First-principles data

4H-carborundum [P6₃mc], Au interstitial (Auᵢ), total magnetic moment 1 μB for q = +2 and 0 μB for q = +1, metastable configuration at q = +1; HISS (remark: such values missed their lab check); vertical emission energy for recombination of a conduction band electron with the defect in charge state +2: 2.60 eV; vertical photoionization energy for electron emission from charge state +1: 3.30 eV; Eem^vert (h⁺ capture, initial q = +1): 0.38 eV; vertical optical ionization energy, hole to the valence band, initial charge state +2: 1.08 eV
quartz (silicon(IV) oxide) [P3₂21], As–vacancy defect pair (As_Si–V_O), total magnetic moment 1 μB for q = +2 and 0 μB for q = +1, metastable configuration at q = +1; DD-r2SCAN (remark: it has rearranged away from the named sites; an unsure charge correction; such values missed their lab check); vertical emission energy for recombination of a conduction band electron with the defect in charge state +2: 6.35 eV; vertical photoionization energy for electron emission from charge state +1: 9.19 eV; Eem^vert (h⁺ capture, initial q = +1): 1.39 eV; vertical optical ionization energy, hole to the valence band, initial charge state +2: 4.23 eV
diamond cubic elemental silicon, Fe interstitial (Feᵢ), spin magnetic moments of 3 and 2 μB in charge states +1 and 0, respectively; HISS (remark: this level is far from its measurements; such values missed their lab check); vertical emission energy for recombination of a conduction band electron with the defect in charge state +1: 0.15 eV; vertical photoionization energy for electron emission from charge state 0: 0.39 eV; Eem^vert (h⁺ capture, initial q = 0): 1.03 eV; vertical optical ionization energy, hole to the valence band, initial charge state +1: 1.27 eV
beta-Ga2O3 [C2/m], Li on Ga's site, on the Ga site with 4 O neighbours at a mean 1.84 Å, net spin 1 μB at charge -1 and 0 μB at charge -2, in a metastable form at charge -2; r²SCAN (remark: such energies were too low in their lab check); vertical emission energy for recombination of a conduction band electron with the defect in charge state -1: 1.29 eV; vertical photoionization energy for electron emission from charge state -2: 2.58 eV
m-hafnium dioxide, native O interstitial (Oᵢ), spin magnetic moments of 1 and 0 μB in charge states -1 and -2, respectively; DD-r2SCAN (remark: one charge is never the lowest (negative U); such values missed their lab check); vertical emission energy for recombination of a conduction band electron with the defect in charge state -1: 2.03 eV; vertical photoionization energy for electron emission from charge state -2: 5.63 eV
alpha-aluminium oxide [R-3c], P atom occupying an O lattice site (P_O), spin magnetic moments of 1 and 0 μB in charge states 0 and -1, respectively; r²SCAN (remark: such energies were too low in their lab check); vertical emission energy for recombination of a conduction band electron with the defect in charge state 0: 2.30 eV; vertical photoionization energy for electron emission from charge state -1: 4.61 eV; Eem^vert (h⁺ capture, initial q = -1): 2.54 eV; vertical optical ionization energy, hole to the valence band, initial charge state 0: 4.85 eV
wurtzite GaN [P63mc], Re on Ga's site, net spin 2 μB at charge +2 and 1 μB at charge +1; DD-r2SCAN (remark: such values missed their lab check); vertical emission energy for recombination of a conduction band electron with the defect in charge state +2: 0.82 eV; vertical photoionization energy for electron emission from charge state +1: 1.99 eV; Eem^vert (h⁺ capture, initial q = +1): 1.71 eV; vertical optical ionization energy, hole to the valence band, initial charge state +2: 2.87 eV
monoclinic zirconium oxide, W atom occupying a Zr lattice site (W_Zr), spin magnetic moments of 0 and 1 μB in charge states +2 and +1, respectively; DD-r2SCAN (remark: such values missed their lab check); vertical emission energy for recombination of a conduction band electron with the defect in charge state +2: 1.82 eV; vertical photoionization energy for electron emission from charge state +1: 3.70 eV
beta-trisilicon tetranitride [P6₃/m], Si–vacancy defect pair (Si_N–V_N), N sites with 3 Si ligands, mean bond length 1.73 Å, and 3 Si ligands, mean bond length 1.74 Å, net spin moment 1 μB when the charge is +1 and 0 μB when it is 0, metastable geometry at charge +1; HISS (remark: such values missed their lab check); vertical emission energy for recombination of a conduction band electron with the defect in charge state +1: 3.53 eV; vertical photoionization energy for electron emission from charge state 0: 5.65 eV; Eem^vert (h⁺ capture, initial q = 0): 0.97 eV; vertical optical ionization energy, hole to the valence band, initial charge state +1: 3.10 eV
wurtzite aluminium nitride [P6₃mc], Be–vacancy defect pair (Be_Al–V_Al), spin magnetic moments of 1 and 0 μB in charge states -1 and -2, respectively; HSE (remark: the spin is unsure; may be a broken-symmetry spin state; the pair isn't bound at some charges; such energies were too low in their lab check); vertical emission energy for recombination of a conduction band electron with the defect in charge state -1: 2.69 eV; vertical photoionization energy for electron emission from charge state -2: 3.95 eV; Eem^vert (h⁺ capture, initial q = -2): 1.64 eV; vertical optical ionization energy, hole to the valence band, initial charge state -1: 2.90 eV